hcp Mg, +3% isotropic strain within the (10-10) plane; DFT (PBEsol); lattice constant c 5.244 Å; density 1.738 g/cm³; mean distance to the nearest neighbour 3.158 Å; shortest distance from Mg to its first shell of neighbours 3.158 Å; longest distance from Mg to its first shell of neighbours 3.282 Å; strain normal to the (10-10) plane -2.240 % [expt.: unstrained Mg (HCP, P63/mmc): density 1.74 g/cm³ (298 K); unstrained Mg (hexagonal, P63/mmc): a = 3.203, c = 5.199 Å]
As4SeS (P-3m1); PBE+D3(BJ) (remark: doubtful: it relaxed to a cell whose proportions differ from the given one's by over 8%); density of states within about 0.4 eV of the Fermi level 0.379 states/eV per atom
ordered Ge0.5Si2Sn0.5C2 (No. 156), +0.8% isotropic strain within the (11-20) plane; SevenNet-0 (machine-learned potential); volume 14 Å³/atom
SrPbAsI (No. 25); GLLB-SC; calculated smallest direct gap 1.918 eV
Ga2NAs (R3m), +2.25% shear strain between [11-20] and [0001]; DFT-LDA; density of states within about 0.2 eV of the Fermi level 0.147 states/eV per atom
NbSSe (No. 160); optB88-vdW; volume 21 Å³/atom
ordered Ge0.5Si0.5O2 (No. 65), uniaxial ε_[100] = +1.5%, ε_⊥ = 0; DFT (PBE); lowest optical phonon at the zone centre (negative if imaginary) 191.1 cm⁻¹; mean electronic relative permittivity 3.978
ordered VS0.5Se1.5 (No. 156), -2% isotropic strain within the (0001) plane; PBE+D3(BJ); magnetic moment 0.3 μB/atom
KTlCr2F6 (No. 225), +3% (001) biaxial strain, out-of-plane dimension fixed; DFT-LDA; magnetic moment 0.8 μB/atom
AuBS2 (No. 122), constrained to the AgBS2 lattice; HSE06@PBE; calculated smallest direct gap 2.528 eV
hexagonal diamond Sn (P63/mmc); DFT (PBE); elastic constant C33 75.49 GPa; elastic constant C44 17.60 GPa; Poisson's ratio (Hill average) 0.243; Vickers hardness (empirical estimate) 3.228 GPa; longitudinal speed of sound in a polycrystal 3.453 km/s; transverse speed of sound in a polycrystal 2.011 km/s [expt.: Sn (I41/amd): Poisson's ratio 0.33 (293 K, annealed), Vickers hardness 0.05 GPa, transverse speed of sound 1594 m/s, or 1.594 km/s (293 K); Sn (white, I41/amd): longitudinal speed of sound 3.3 km/s (298 K)]
alpha-CsPbI3 (No. 221); PBEsol0; calculated smallest direct gap 2.567 eV